When an O atom (bonded to 1 In, 1 Ga and 2 Zn at 1.82 to 2.32 Å) in melt-quenched amorphous InGaZnO₄ (quench rate 3 K/ps) (defect-free, melt-quenched sample 5) is calculated with r²SCAN with semicore states (remark: such values missed their lab check; a learned potential made the glass), the ¹⁷O quadrupolar coupling constant C_Q is 4.02 MHz.